LDA gives MnRhCoSi (F-43m) a net moment of 1.24 μB/atom.